Ga3AlPBi3 in No. 8 | WC | formation enthalpy 0.0 eV atom⁻¹
yttrium orthoniobate in No. 115 | SevenNet-0 (machine-learned potential) | formation enthalpy -2.9 eV atom⁻¹
ordered CoGe0.25Si0.75 in No. 146 | PET-OMat-S (machine-learned potential) | formation enthalpy -0.5 eV atom⁻¹
TiMoS4 in No. 187 | PET-MAD-S 1.6 (machine-learned potential) (remark: doubtful: it includes the strain energy of another functional's geometry) | formation enthalpy -1.2 eV atom⁻¹